Computed values

With DFT-PBEsol, we obtain for Fe1 Si2 Zr2 (C2/m) a Debye temperature from elastic constants of 543.2 K.

With DFT-PBEsol, we obtain for the (1 1 0) Ca1 Ge1 Li2 surface (Fm-3m) (9.3 Å slab) a calculated energy band gap of 0.00 eV.

Calculations on the (0 1 0) Hf1 N4 Ti1 Zr2 surface (C2/m) (7.9 Å slab) with AM05 yield an electronic DOS in a window of about ±0.2 eV centered on the Fermi energy of 0.461 states/eV per atom.

With DFT-r2SCAN, we obtain for Ac4 Cl16 Cs3 K1 (R-3m) an E_form of -2.61 eV per atom.